First-principles data

[r2SCAN meta-GGA] ScPt2Zn4 in P42/mnm: plasma energy ħω_p = 4.93 eV, root-mean-square Fermi velocity = 6.37 ×10⁵ m/s, product of electrical resistivity ρ and carrier mean free path λ = 14.0 ×10⁻¹⁶ Ω m², ω_p,min = 4.38 eV, maximum plasma frequency = 5.87 eV, resistivity–mean free path product along the best axis = 10.5 ×10⁻¹⁶ Ω m²
[r2SCAN meta-GGA] EuCu2 in Imma: plasma energy ħω_p = 3.66 eV, root-mean-square Fermi velocity = 4.37 ×10⁵ m/s, product of electrical resistivity ρ and carrier mean free path λ = 18.0 ×10⁻¹⁶ Ω m², ω_p,min = 3.40 eV, maximum plasma frequency = 4.04 eV, resistivity–mean free path product along the best axis = 15.1 ×10⁻¹⁶ Ω m²
[r2SCAN meta-GGA] Nb6Si5 in Ibam: plasma energy ħω_p = 2.51 eV, root-mean-square Fermi velocity = 2.76 ×10⁵ m/s, product of electrical resistivity ρ and carrier mean free path λ = 23.6 ×10⁻¹⁶ Ω m², ω_p,min = 2.01 eV, maximum plasma frequency = 2.94 eV, resistivity–mean free path product along the best axis = 18.9 ×10⁻¹⁶ Ω m²
[r2SCAN meta-GGA] LaMg4Rh in Pmma: plasma energy ħω_p = 3.51 eV, root-mean-square Fermi velocity = 4.66 ×10⁵ m/s, product of electrical resistivity ρ and carrier mean free path λ = 19.9 ×10⁻¹⁶ Ω m², ω_p,min = 2.66 eV, maximum plasma frequency = 4.41 eV, resistivity–mean free path product along the best axis = 13.5 ×10⁻¹⁶ Ω m²
[r2SCAN+rVV10] Ca4GaN in Cmcm: plasma energy ħω_p = 2.16 eV, root-mean-square Fermi velocity = 3.29 ×10⁵ m/s, product of electrical resistivity ρ and carrier mean free path λ = 39.6 ×10⁻¹⁶ Ω m², ω_p,min = 0.82 eV, maximum plasma frequency = 3.32 eV, resistivity–mean free path product along the best axis = 18.7 ×10⁻¹⁶ Ω m²
[r2SCAN meta-GGA] ScCrZn4 in F-43m: plasma energy ħω_p = 2.98 eV, root-mean-square Fermi velocity = 4.84 ×10⁵ m/s, product of electrical resistivity ρ and carrier mean free path λ = 28.5 ×10⁻¹⁶ Ω m², charge-current spin polarization P_j = -96 %
[r2SCAN meta-GGA] Ca2AuGa12 in P4/mmm: plasma energy ħω_p = 4.75 eV, root-mean-square Fermi velocity = 10.2 ×10⁵ m/s, product of electrical resistivity ρ and carrier mean free path λ = 23.8 ×10⁻¹⁶ Ω m², ω_p,min = 1.89 eV, maximum plasma frequency = 5.66 eV, resistivity–mean free path product along the best axis = 17.1 ×10⁻¹⁶ Ω m²
[r2SCAN meta-GGA] CaYAu6 in C2/m: plasma energy ħω_p = 5.66 eV, root-mean-square Fermi velocity = 8.23 ×10⁵ m/s, product of electrical resistivity ρ and carrier mean free path λ = 13.3 ×10⁻¹⁶ Ω m², ω_p,min = 5.29 eV, maximum plasma frequency = 5.88 eV, resistivity–mean free path product along the best axis = 12.5 ×10⁻¹⁶ Ω m²